Simulation summary

gas-phase reaction HfI4 + Si(OSiH3)3 → HfI3 + SiI(OSiH3)3, second reactant: a molecular model of an E′ centre, which is a threefold Si with an unpaired electron; surface modeled: silica by PBE0-D3(BJ)//ωB97X-D3(BJ) (remark: not checked against measurements; the saddle lies below the separated products; another of the model's groups binds in the highest saddle, which may lie too low; strong spin-orbit coupling is left out) -> activation enthalpy at 298 K relative to the separated reactants on the doublet surface -24.0 kJ/mol
gas-phase reaction Zr(NEtMe)4 → ZrH(NEtMe)3 + MeN=CHMe by r2SCAN-D4//PBE0-D3(BJ) (remark: not checked against measurements; the saddle lies below the separated products) -> Δ‡H at 298 K (one step) 150.7 kJ/mol
the gas-phase reaction Si(OCH3)3(CH2CH2CH3) + Si(OH)2(OSiH3)2 → Si(OCH3)2(CH2CH2CH3)(OSi(OH)(OSiH3)2) + CH3OH, second reactant: a molecular model of a geminal silanol; surface modeled: silica by PW6B95-D3(BJ)//ωB97X-D3(BJ) (remark: not checked against measurements) -> 298 K activation enthalpy for the singlet channel measured from the separated-reactant asymptote 48.4 kJ/mol
gas-phase reaction Si(OEt)4 + H2O → Si(OH)(OEt)3 + EtOH by r2SCAN-D4//PBE0-D3(BJ) (remark: not checked against measurements; the barrier from the reactants' complex may be much higher) -> enthalpy of activation at 298 K (one step, relative to separated reactants) 74.4 kJ/mol
gas-phase reaction Al(iPr-amd)3 + H2O → Al(OH)(iPr-amd)2 + HiPr-amd, iPr-amd: N,N'-diisopropylacetamidinato by r2SCAN-D4//PBE0-D3(BJ) (remark: not checked against measurements; the barrier from the reactants' complex may be much higher) -> enthalpy of activation at 298 K (one step, relative to separated reactants) 42.5 kJ/mol
silyl-transfer reaction HfF₄ + SiH₄ → Hf(SiH₃)F₃ + HF in the gas phase by PW6B95-D3(BJ)//ωB97X-D3(BJ) (remark: not checked against measurements; the saddle lies below the separated products) -> 298 K activation enthalpy for the singlet channel measured from the separated-reactant asymptote 196.1 kJ/mol
Rh(acac) + SiH₂Cl₂ → Rh(SiH₂Cl)(acac)Cl (oxidative addition, gas phase), acac: acetylacetonate by r2SCAN-D4//ωB97X-D3(BJ) (remark: the same calculation in ωB97M-V missed its lab check on activation energies; a ground state's spin is unsure) -> enthalpy of activation at 298 K (triplet pathway, from separated reactants) -116.8 kJ/mol
the gas-phase reaction GaBr3 + HF → GaFBr2 + HBr by ωB97M-V//PBE0-D3(BJ) (remark: not checked against measurements; the saddle lies below the separated products; the barrier from the reactants' complex may be much higher) -> enthalpy of activation at 298 K (one step, relative to separated reactants) 20.3 kJ/mol, Gibbs free energy of activation at 298 K and 1 bar (one step, relative to separated reactants) 60 kJ/mol, Gibbs free energy of activation at 500 K and 1 bar (one step, relative to separated reactants) 88 kJ/mol, Gibbs free energy of activation at 700 K and 1 bar (one step, relative to separated reactants) 115 kJ/mol
gas-phase formation of TiHF₃ and SiH₃SiH₂F from TiF₄ and Si₂H₆ via ligand exchange by PW6B95-D3(BJ)//ωB97X-D3(BJ) (remark: not checked against measurements) -> 298 K activation enthalpy for the singlet channel measured from the separated-reactant asymptote 100.9 kJ/mol
gas-phase reaction Si(nPr)Cl3 + HF → Si(nPr)FCl2 + HCl by CCSD(T)//PBE0-D3(BJ) (remark: not checked against measurements; the barrier from the reactants' complex may be much higher) -> enthalpy of activation at 298 K (one step, relative to separated reactants) 125.1 kJ/mol
gas-phase reaction CH2CHCHCH2 → CH2CCCH2 + H2 by r2SCAN+rVV10//PBE0-D3(BJ) (remark: the same calculation in ωB97M-V missed its lab check on main-group barriers) -> one-step enthalpy of activation, 298 K 451.3 kJ/mol
gas-phase reaction Al(CH3CH(CH2)CH3)2(hfac) → Al(CH3CH(CH2)CH3)(hfac)(CH3) + CH3CHCH2, hfac: hexafluoroacetylacetonate by RPBE//PBE0-D3(BJ) (remark: the same calculation in ωB97M-V missed its lab check on main-group barriers) -> one-step enthalpy of activation, 298 K 202.0 kJ/mol
the gas-phase reaction AsCl3 + H2O → AsCl2(OH) + HCl by PBE0-D3(BJ) (remark: not checked against measurements; the barrier from the reactants' complex may be much higher) -> enthalpy of activation at 298 K (one step, relative to separated reactants) 55.0 kJ/mol, single-step activation entropy from isolated reactants at T = 298 K, p = 1 bar -145 J/(mol K)
gas-phase reaction MoHCl3 → MoCl2 + HCl by ωB97M(2)//PBE0-D3(BJ) (remark: not checked against measurements; the products need a change of spin) -> Δ‡H at 298 K (one step) 255.1 kJ/mol
gas-phase reaction Al(iPr-amd)(CH3)2 → Al(CH3CH(CH3)NC(CH2)NCH(CH3)CH3)(CH3) + CH4, iPr-amd: N,N'-diisopropylacetamidinate by r2SCAN+rVV10//PBE0-D3(BJ) (remark: the same calculation in ωB97M-V missed its lab check on main-group barriers) -> one-step enthalpy of activation, 298 K 234.7 kJ/mol
the gas-phase ligand exchange SiHCl3 + SiH3N(CH3)2 → SiCl3N(CH3)2 + SiH4 by r2SCAN-D4//ωB97X-D3(BJ) (remark: not checked against measurements; part of the path wasn't followed, so the barrier may be higher) -> 298 K activation enthalpy for the singlet channel measured from the separated-reactant asymptote 72.0 kJ/mol